- MgZnSi2O6 (Cm), fixed MgZnGe2O6 cell: PBEsol mean nearest-neighbour distance 1.737 Å, ⟨dNN⟩ (Si site, 4-fold coordination) 1.690 Å
- MoGa4 (Immm), fixed CrGa4 cell: PBEsol mean nearest-neighbour distance 2.458 Å, ⟨dNN⟩ (Mo site, 12-fold coordination) 2.793 Å
- ZrTi6N7 (C2/m), (001) plane strained biaxially by +1.6%, remaining dimensions unchanged: r²SCAN mean nearest-neighbour distance 2.126 Å, shortest Ti–neighbor distance in the first coordination shell 2.081 Å, longest Ti bond length in the first coordination shell 2.251 Å
- BiVS4 (P2/m), +1.5% [010] uniaxial strain, lateral dimensions fixed: PBE+D3(BJ) mean nearest-neighbour distance 2.423 Å, shortest Bi–neighbor distance in the first coordination shell 2.723 Å, longest Bi bond length in the first coordination shell 2.728 Å